Simulation summary

orthorhombic Ba$_2$IrPdAl$_4$ in Amm2
functional: DFT-r2SCAN
remark: metallic, and in good metals electrons carry most of the heat
K/G: 1.99
longitudinal speed of sound: 4.10 km/s
shear sound velocity: 2.25 km/s
mean acoustic wave velocity: 2.51 km/s
θ$_D$: 257 K
κ$_{ph}$,min: 0.57 W/mK